DFT results

| Compound | Symmetry | System | Functional | Remark | Result |
|---|---|---|---|---|---|
| H1 Rh1 S2 | Pmn2_1 | - | HSE06+D3(BJ) | - | theoretical direct gap E_g,dir 1.664 eV; median optical transition energy E_med 3.963 eV |
| Fe6 In2 Pb3 Sn1 | Imm2 | at 6 GPa | HSE06 | not the ground state | theoretical band gap 0.0 eV |
| Co4 Ga3 Zn1 | P4/mmm | - | HSE06 | - | theoretical band gap 0.0 eV |
| GaAlAsSb | P3m1 | - | LDA | - | atomic volume 25 Å^3/atom |
| Ca2 O6 Ti1 W1 | C2/m | - | PET-OMat-S (machine-learned potential) | - | lowest zone-center optical phonon frequency (negative if imaginary) -326.8 cm^-1 |
| CaIrO3 (calcium iridate) | P6_322 | +1.5% biaxial strain in the (0001) plane | HSE06 | doubtful | strain-induced change in total energy 3.799 meV/atom |
| K1 Ru1 S3 | R-3m | - | MACE-MPA-0 (machine-learned potential) | - | atomic volume 24 Å^3/atom |
| Au4 Br8 Li3 Na1 | R-3m | +2.4% biaxial strain in the (0001) plane, other dimensions held | OFR2 | - | theoretical band gap 2.9 eV |